Calculated properties

When K2IrTlH6 (space group Fm-3m) is calculated with r²SCAN+rVV10, the theoretical density is 5.82 g/cm³, the E$_{hull}$ (compound itself excluded from the hull) is 26 meV/atom and the cohesive energy of the solid is 2.90 eV atom⁻¹.
When Tl4HfSe4 (space group C2/m) is calculated with r²SCAN+rVV10, the theoretical density is 8.56 g/cm³ and the cohesive energy of the solid is 3.83 eV atom⁻¹.
When orthorhombic AlYC (space group Cmcm) is calculated with r²SCAN, the theoretical density is 4.33 g/cm³, the E$_{hull}$ (compound itself excluded from the hull) is 3 meV/atom and the DOS at the Fermi level is 0.12 per eV per atom.
When orthorhombic CuAgI$_{2}$ (space group Pccm) is calculated with optB86b-vdW, the theoretical density is 6.10 g/cm³ and the E$_{hull}$ (compound itself excluded from the hull) is 24 meV/atom.
When rhombohedral GaSi$_{2}$P (space group R3m) is calculated with r²SCAN, the theoretical density is 3.22 g/cm³, the E$_{hull}$ (compound itself excluded from the hull) is 28 meV/atom and the cohesive energy of the solid is 4.12 eV atom⁻¹.
When trigonal Al$_{2}$YSi$_{2}$ (space group P$\bar{3}$m1) is calculated with r²SCAN, the theoretical density is 3.30 g/cm³, the E$_{hull}$ (compound itself excluded from the hull) is -12 meV/atom, the cohesive energy of the solid is 4.54 eV atom⁻¹ and the DOS at the Fermi level is 0.31 per eV per atom.
When rhombohedral Zn$_{15}$Ni$_{2}$Lu$_{2}$ (space group R$\bar{3}$m) is calculated with r²SCAN, the theoretical density is 8.60 g/cm³, the E$_{hull}$ (compound itself excluded from the hull) is 38 meV/atom, the cohesive energy of the solid is 2.34 eV atom⁻¹ and the DOS at the Fermi level is 0.42 per eV per atom.
We ran r²SCAN on rhombohedral Fe$_{7}$Mn (space group R$\bar{3}$m) and found that its theoretical density is 7.63 g/cm³, its E$_{hull}$ (compound itself excluded from the hull) is 57 meV/atom, its cohesive energy of the solid is 4.43 eV atom⁻¹ and its DOS at the Fermi level is 0.66 per eV per atom.
We ran r²SCAN on hexagonal HgRbF$_{3}$ (space group P6$_{3}$/mmc) and found that its theoretical density is 5.43 g/cm³, its E$_{hull}$ (compound itself excluded from the hull) is 29 meV/atom and its cohesive energy of the solid is 2.91 eV atom⁻¹.
We ran r²SCAN on rhombohedral Sn$_{2}$NaP$_{2}$ (space group R$\bar{3}$m) and found that its theoretical density is 4.45 g/cm³, its E$_{hull}$ (compound itself excluded from the hull) is -15 meV/atom, its cohesive energy of the solid is 3.16 eV atom⁻¹ and its DOS at the Fermi level is 0.27 per eV per atom.
We ran r²SCAN on tetragonal TlInTe2 (space group I4/mcm) and found that its theoretical density is 6.99 g/cm³, its E$_{hull}$ (compound itself excluded from the hull) is -75 meV/atom and its cohesive energy of the solid is 2.75 eV atom⁻¹.
We ran r²SCAN on BaAlH5 (space group P21) and found that its theoretical density is 3.39 g/cm³, its E$_{hull}$ (compound itself excluded from the hull) is 7 meV/atom and its cohesive energy of the solid is 2.91 eV atom⁻¹.